According to r2SCAN, a nearest-neighbor V(N)–Be(Ga) pair in wurtzite gallium mononitride (charge 0, C3v symmetry, local vibrational mode: the 3rd highest of 3, in a phonon gap) has a share of the mode's kinetic energy (on the defect's Be) of 0.68, a share of the mode's kinetic energy (on an N 1.71 Å from the defect's Be, the highest in share of 3 such) of 0.06, a share of the mode's kinetic energy (on an N 1.71 Å from the defect's Be, the 2nd highest in share of 3 such) of 0.05, a share of the mode's kinetic energy (on an N 1.71 Å from the defect's Be, the 3rd highest in share of 3 such) of 0.04 and an angle of the motion from the c axis (for the defect's Be) of 2 degrees. At the r2SCAN level, a nearest-neighbor Fᵢ–Mg(Si) pair in 4H-carborundum (P6₃mc) (4H polytype, charge 0, Cs symmetry, local vibrational mode: the 4th highest of 6, mostly of atoms other than the defect's F and Mg, in a phonon gap) shows a share of the mode's kinetic energy (on a C 2.17 Å from the defect's Mg) of 0.02. At the r2SCAN level, N on O's site next to Si on Y's site in cubic Y2O3 (Ia-3) (charge +4, C1 symmetry, local vibrational mode: the 4th highest of 6) shows a share of the mode's kinetic energy (on an O 1.65 Å from the defect's Si) of 0.43, a share of the mode's kinetic energy (on an O 1.63 Å from the defect's Si) of 0.19, a share of the mode's kinetic energy (on the defect's Si) of 0.14, a share of the mode's kinetic energy (on an O 1.62 Å from the defect's Si) of 0.14 and a share of the mode's kinetic energy (on the defect's N) of 0.06. According to r2SCAN, a nearest-neighbor Si(Hf)–N(O) pair in ordered Hf₀.₅Zr₀.₅O₂ (Pc) (polar orthorhombic phase, Hf and Zr in alternate (001) planes, charge +2, at a 4-fold site of O, C1 symmetry, local vibrational mode: the 4th highest of 4) has a share of the mode's kinetic energy (on an O 1.66 Å from the defect's Si) of 0.29, a share of the mode's kinetic energy (on an O 1.64 Å from the defect's Si) of 0.28, a share of the mode's kinetic energy (on an O 1.65 Å from the defect's Si) of 0.17, a share of the mode's kinetic energy (on the defect's Si) of 0.15 and a share of the mode's kinetic energy (on the defect's N) of 0.03.